Calculated properties

compound; symmetry; case; functional; remark; result
HfZrO4 (HZO); Pc; N_O center, O position, neighbour shell 2 Hf + 1 Zr averaging 2.11 Å, spin moment 1 μB at q = +2, 0 μB at q = +1, metastable at q = +1; HISS + one-dimensional multiphonon theory with HSE06 coupling; "the host also self-traps holes; such values missed their lab check badly, and real capture can be far faster"; hole capture cross-section σ_p at 300 K via direct multiphonon emission, defect charge q = +1 before capture 2.9e-21 cm²
beta-Ga2O3; C2/m; Fe on Ga's site next to Zn on Ga's site, in its lowest form at each charge; DFT-HSE06; "the supercell may bias an open shell's anisotropy; not checked against measurements"; "formation energy sensitivity to equibiaxial tensile strain in the (001) plane for the defect with charge 0, ∂E_form/∂ε -13 meV/%; formation energy change per unit tensile strain under [100] uniaxial stress, defect charge 0 -3 meV/%"
clean Si(001) 2×1; -; "reaction Si(SiH3)4(g) → Si(SiH3)3* + SiH3* (dissociative adsorption; the two halves go to facing atoms of two dimer rows) at whichever two nearby dimer atoms give the lowest path (bare Si and bare Si), 2.36 nm² surface cell"; RPBE//r2SCAN+rVV10; not checked against measurements; "adsorption energy prior to reaction, negative for binding 0.16 eV; product energy referenced to the separated reactants, at the energetically preferred site found -1.52 eV"
adsorbate-free hexagonal La2O3(0001); -; "Si atom (in H2ISi; bonded to 2 H and I, and to O of the surface) of reacted SiH2I2 (split into H2ISi (on La and O) and I (on La)), surface coverage 0.83 nm⁻²"; PBEsol ΔSCF on r2SCAN+rVV10 geometries; "not checked against measurements; other products may be lower; a little less sure, as it converged slowly"; chemical shift of the silicon 2p3/2 binding energy relative to Si with 2 H and 2 I neighbours in SiH2I2 vapour -1.74 eV
gaseous Rh(CO)3; -; name: tricarbonylrhodium; G0W0@ωB97X-D3(BJ)//ωB97X-D3(BJ); not checked against measurements; "ionization energy of occupied level 7, counted from the highest, degenerate levels grouped 10.1 eV; ionization energy of occupied level 8, counted from the highest, degenerate levels grouped 10.3 eV; ionization energy of occupied level 9, counted from the highest, degenerate levels grouped 14.7 eV; ionization energy of occupied level 10, counted from the highest, degenerate levels grouped 15.9 eV; ionization energy of occupied level 11, counted from the highest, degenerate levels grouped 16.3 eV; ionization energy of occupied level 12, counted from the highest, degenerate levels grouped 16.6 eV"
gas-phase oxidative addition of CH3OH to Ir(Me-amd)(CO)2 to give IrH(Me-amd)(CH3O)(CO)2; -; Me-amd: N,N'-dimethylacetamidinate; ωB97X-D3(BJ); a species has a lower, rearranged form; "reaction entropy ΔS_r (298 K, 1 bar) -182.1 J/(mol K); ZPE correction to ΔH_rxn 1.1 kJ/mol"
non-crystalline In–Ga–Zn oxide with [In]:[Ga]:[Zn] = 2:1:3; -; "Zn atom (bonded to 4 O; 3.46 Å from the defect) at interstitial H (charge +1; as a hydroxyl; nearest metals Zn at 2.2 Å, Zn at 2.4 Å, Zn at 2.4 Å, Zn at 2.5 Å and Zn at 3.2 Å)"; HSE06 on r2SCAN geometries; "such values missed their lab check; a learned potential made the glass; includes a lasting rearrangement of the glass"; zinc-67 quadrupolar coupling C_Q -14.8 MHz
As-doped ZnO (P63mc, 2.78% of Zn sites substituted, 1.2×10²¹ cm⁻³); -; supercell with periodic neutral dopants, lattice constants from r2SCAN for the undoped host, m site, no spin-orbit; DFT-r2SCAN; "not checked against measurements; another form is close in energy, and other methods may prefer it"; electron–dopant scattering potential (rms matrix element × cell volume) for states 0.60 Å⁻¹ apart and 1.05 eV from the band edge 140 eV Å³
non-crystalline In–Ga–Zn oxide with [In]:[Ga]:[Zn] = 1:3:6; -; "O atom (bonded to 1 In, 1 Ga and 1 Zn; 3.78 Å from the defect) at an O vacancy holding two H (charge 0; as two H on metals; the missing O was bonded to 3 In and 1 Zn; nearest metals Zn at 2.3 Å, In at 2.3 Å, In at 2.4 Å, In at 2.5 Å and In at 3.0 Å)"; HSE06 on r2SCAN geometries; "such values missed their lab check; a learned potential made the glass"; ¹⁷O quadrupolar coupling constant C_Q 4.99 MHz
fcc gold; -; Au-vacancy-assisted migration of Au-site Zn, path: the lowest for long-range travel; DFT-PBEsol; "a rival form or path lies close; this method missed its lab check"; "lowest eigenvalue of the saddle-point elastic dipole tensor relative to the orientation-averaged ground state (positive for lattice expansion) 0.5 eV; middle principal value of the elastic dipole difference between the transition state and the orientational average of the ground state, positive for expansion 1.1 eV; ΔP_max, largest principal elastic dipole of the transition state after subtracting the orientation-averaged ground-state dipole (positive for dilatation of the crystal) 5.4 eV"
Zn interstitial in a-La2O3; -; charge state 0, averaged over the lowest-energy site in each cell; DFT-r2SCAN; "this method missed its lab check; a learned potential made the glass; charge or spin leaves the guest in some cells"; shortest Zn–X distance (X = any atom) 1.97 Å
zircon-type hafnium orthosilicate; -; B_Si–B_Si complex, charge -1, spin 1/2, about C1 symmetry, nucleus: B with 4 O at 1.50 to 1.51 Å, part of the defect, 3.53 Å from the atom with the most spin; DFT-HSE06; "this charge is never the stable one; in a test radical the isotropic part was over 25% off the all-electron value"; "¹¹B isotropic HFCC -0.72 MHz; dipolar hyperfine coupling T of ¹¹B (A∥ = a_iso + 2T) 0.54 MHz"
alpha-quartz germania; P3121; Ag hopping between interstitial positions, path: the lowest for long-range travel along one line, charge +1; DFT-r2SCAN; not checked against measurements; "activation energy for migration under hydrostatic strain, volume change -1.5% 0.161 eV; activation energy for migration under hydrostatic strain, volume change +1.5% 0.133 eV; migration barrier E_m (ε_biaxial = -2%, (001) plane) 0.190 eV; migration barrier E_m (ε_biaxial = +2%, (001) plane) 0.099 eV; activation energy for migration in the most favorable orientation, uniaxially stressed along [100] to -1% strain 0.177 eV; activation energy for migration in the most favorable orientation, uniaxially stressed along [100] to +1% strain 0.113 eV"
non-crystalline In–Ga–Zn oxide with [In]:[Ga]:[Zn] = 3:2:1; -; "Ga atom (bonded to 4 O; 2.51 Å from the defect) at an O vacancy (charge +2; the missing O was bonded to 1 In, 1 Ga and 1 Zn; nearest metals In at 2.2 Å, Ga at 2.5 Å, Zn at 2.7 Å, Zn at 2.7 Å and In at 3.5 Å)"; DFT-r2SCAN; "such values missed their lab check; a learned potential made the glass"; "⁷¹Ga C_Q 27.4 MHz; quadrupolar asymmetry 0.23"
zinc-blende InP; F-43m; Si on In's site next to interstitial H, charge +1, spin 1/2, about C3v symmetry, nucleus: In with 4 P at 2.55 to 2.56 Å, 6.23 Å from the atom with the most spin, mean of 3 alike; DFT-HSE06; "this charge is never the stable one; the isotropic part lacks core polarization"; "indium-115 isotropic HFC constant 27.8 MHz; ¹¹⁵In anisotropic HF coupling A_aniso (A∥ = A_iso + 2A_aniso) 1.98 MHz"
a-InGaO (In:Ga = 3:1); -; "O atom (bonded to 3 In and 1 Ga; 2.44 Å from the defect) at an O vacancy holding two H (charge 0; as two H on metals; the missing O was bonded to 3 In and 1 Ga; nearest metals Ga at 2.1 Å, In at 2.2 Å, In at 2.2 Å, In at 2.3 Å and In at 3.6 Å)"; HSE06 on r2SCAN geometries; "such values missed their lab check; a learned potential made the glass"; ¹⁷O quadrupolar coupling constant C_Q 2.07 MHz
trigonal W2C (tungsten semicarbide); P-31m; nitrogen trapped by the carbon vacancy, minimum-energy C site, N bound to 6 W, vacancy formation energy included, N precursor NH3 liberating H2, C referenced to the pure element; r2SCAN+rVV10 on rescaled r2SCAN geometries; not checked against measurements; "energy of solution ΔE_sol (ZPE not included) 0.75 eV; dissolution energy with r2SCAN zero-point correction 0.33 eV"
clean InN(10-10); -; "reaction GeH4(g) → GeH3* + H* (dissociative adsorption; GeH3 goes to the N atom and H to the In atom) at two top atoms that face each other across a trough (bare In and bare N), 1.61 nm² cell"; r2SCAN+rVV10; -; "ZPE correction to the activation barrier, relative to the adsorbed state -0.02 eV; difference in zero-point energy between the transition state and the separated reactants 0.00 eV; zero-point energy correction to the adsorption energy before reaction 0.02 eV; change in zero-point energy from the separated reactants to the product 0.01 eV"
gas-phase ion-pair formation e⁻ + Sn(hmds)(OH) → Sn(OH)⁺ + hmds⁻ + e⁻; -; hmds: bis(trimethylsilyl)amido; PBE0-D3(BJ)//ωB97X-D3(BJ); not checked against measurements; thermochemical threshold E_th(0 K) 7.72 eV
hexagonal V2AlC (vanadium aluminum carbide); P63/mmc; Cl_i center, HCl/H2 atmosphere at 1 bar per gas, in the absence of compound formation; RPBE on rescaled r2SCAN geometries; not checked against measurements; "log10 of the chlorine solubility (atoms per host atom) at 100 °C -64.7; log10 of the chlorine solubility (atoms per host atom) at 400 °C -38.5; log10 of the chlorine solubility (atoms per host atom) at 800 °C -26.3"
α-quartz SiO2(0001) at an F density of 9.7 per nm²; -; "etch step (*O)SiF3 + Cl2(g) → *OCl + SiClF3(g) (Cl2 breaking the last Si-O back bond; once the site has reacted with 1 HF), 1.44 nm² surface cell"; transition-state theory on RPBE//r2SCAN+rVV10; "r2SCAN+rVV10 missed its lab check on barriers; a lower path may exist"; "log10(rate/s⁻¹) per free site, from the gas at 1 Torr and 25 °C -47.4; log10(rate/s⁻¹) per free site, from the gas at 1 Torr and 250 °C -26.2; log10(rate/s⁻¹) per free site, from the gas at 1 Torr and 600 °C -14.8"
the gas-phase ion-pair formation e⁻ + MnCp(CO)(CNMe) → MnCp(CNMe)⁻ + CO⁺ + e⁻; -; CNMe: methyl isocyanide; ωB97M-V//ωB97X-D3(BJ); "not checked against measurements; a ground state's spin is unsure; spin-contaminated"; thermochemical threshold E_th(0 K) 14.57 eV
bare monoclinic-phase ZrO2 (-111) substrate; -; "O atom (bonded to C and Si, and to Zr of the surface; one of 3 alike) of intact adsorbed Si(OEt)4, surface coverage 0.75 nm⁻²"; HSE06 ΔSCF on r2SCAN+rVV10 geometries; its lab check passed, but had no case like this; "BE(O 1s) relative to E_vac of the surface prior to adsorption (single-line experimental calibration) 537.58 eV; O 1s chemical shift referenced to the substrate's own O 1s line 2.40 eV"
zinc blende ZnSe; F-43m; Sn_Zn center, charge state 0; DFT-r2SCAN; such values missed their lab check, which had only other elements; "initial-state ΔE_B(Se 3d) w.r.t. perfect crystal (avg. of 3 atoms at r = 2.8 Å from defect center, lower-valued of 2 site types at this r) -0.25 eV; initial-state Se 3d core-level binding energy shift relative to the pristine crystal for an atom 2.8 Å from the defect center (higher value of 2 inequivalent site types at that distance) -0.15 eV; initial-state Zn 2p BE shift vs. the perfect crystal (avg. of 3 atoms, 4.0 Å from defect center) 0.02 eV; initial-state Zn 2p BE shift vs. the perfect crystal (avg. of 8 atoms, 4.1 Å from defect center) 0.02 eV; initial-state Se 3d BE shift vs. the perfect crystal (avg. of 3 atoms, 4.6 Å from defect center) 0.05 eV; initial-state shift in Se 3d core-electron binding energy (ΔCEBE) from its perfect-crystal value, for a single atom 4.7 Å from the defect center 0.04 eV"
wurtzite aluminum nitride; P63mc; Se_N center, charge 0, spin 1/2, about Cs symmetry, nucleus: N with 4 Al at 1.85 to 1.90 Å, 3.25 Å from the atom with the most spin; r2SCAN on HSE06 geometries; in a test radical the isotropic part was over 25% off the all-electron value; "¹⁴N isotropic hyperfine coupling constant 33.9 MHz; dipolar hyperfine coupling T of ¹⁴N (A∥ = A_iso + 2T) 2.18 MHz"
dimerized Ge(100)-(2×1) surface with one H per dimer atom, after 12.5 O/nm² are adsorbed; -; removal of one surface atom as GeO(g), 1.28 nm² surface cell; rev-vdW-DF2//r2SCAN+rVV10; "not checked against measurements; a rebuilt layer, which a real surface needn't reach; an upper bound"; energy of removal at the most favourable site found, using surface ligands where any are needed 3.94 eV
wurtzite zinc(II) oxide; -; Ni_i center, charge state +2, 2 unpaired electrons, free-carrier scattering neglected, defect concentration 1 × 10²⁰ cm⁻³; HSE06 (partly with r2SCAN force constants) + T-matrix and Boltzmann transport; "the same calculation in r2SCAN missed its lab check on dopants that give free carriers; the defect's scattering is probably a little low; leaves out scattering by the defect's spin or reorientation"; "average inverse phonon lifetime due to defects at 1.5 THz 4.0 ns⁻¹; average inverse phonon lifetime due to defects at 2 THz 25 ns⁻¹; average inverse phonon lifetime due to defects at 3 THz 80 ns⁻¹; average inverse phonon lifetime due to defects at 4 THz 100 ns⁻¹"
bare Mo(110); -; "surface Mo atom (bonded to 10 Mo, and to Zn of the adsorbate; level with the adsorbate-free surface's top heavy atom; one of 3 alike) beside reacted ZnMe2 (split into CH3Zn (on Mo) and CH3 (on Mo)), coverage 0.89 per nm²"; PBEsol ΔSCF on r2SCAN+rVV10 geometries; "its lab check passed, but had no case like this; other products may be lower"; "Mo 3d5/2 BE (vs. E_F, one-point calibration to experiment) 227.63 eV; Mo 3d5/2 chemical shift referenced to the substrate's own Mo 3d5/2 line -0.27 eV"
reaction of the OH⁻ anion with SiF3–OSiH3 (model compound for SiO2) that cleaves the Si–O linkage in water; -; 6 additional explicit H₂O, etchant at 1 mol L⁻¹, associative reaction path; r2SCAN-D4/SMD//B3LYP-D4; "this method missed its lab check; no saddle was found, so a constrained structure stands in for it"; ΔG_TS1 referenced to the separate reactants (Si–O bond making and H transfer, T = 25 °C) 27.1 kJ/mol
tetragonal Ru2Al3; I4/mmm; vacancy-mediated vanadium diffusion, replacing ruthenium, with a ruthenium-site vacancy as its partner; DFT-r2SCAN; "not checked against measurements; an upper bound; activation energies built on it missed their lab check"; "migration barrier within the (001) plane 3.13 eV; upper bound on the 3D migration barrier 6.64 eV; highest saddle-point energy for solute jumps, relative to the most stable solute–vacancy pair 2.63 eV"
elementary step CH2C* → CHC* + H* on the Al termination of Al3Ti(110) at 10.7 nm⁻² C precoverage; -; surface cell area 1.4 nm²; RPBE//rev-vdW-DF2; "the layer has a lower arrangement that the search missed; the surface itself rearranges; counts from the reactant's rearranged layer; may include a further rebuilding of the surface"; change in transition-state energy from the clean surface, with both energies relative to the gas -1.27 eV
BN; F-43m; vacancy of N, net spin 0 μB at charge +3 and 1 μB at charge +2; DFT-r2SCAN; "one charge would lose its carrier to a band; this method missed its lab check"; "(2+/3+) CTL above the VBM -0.16 eV; (2+/3+) CTL below the CBM 5.15 eV"